Computed values

Al2 Hf3 In1 Ni1 Rh2 (space group No. 8), V$_\text{Hf}^{0}$ center (site 2 of 2), cell size N$_{atoms}$ = 27; hybrid DFT (HSE06); density of states within about 0.4 eV of the Fermi energy: 0.463 states/eV per atom
Au-Cu-Sn compound Au$_3$Cu$_5$Sn$_8$ (space group P3m1), neutral Au vacancy defect ($\mathrm{Vac_{Au}}$) (site 1 of 3), simulation box of 48 atoms; hybrid DFT (HSE06); density of states within about 0.4 eV of the Fermi energy: 0.302 states/eV per atom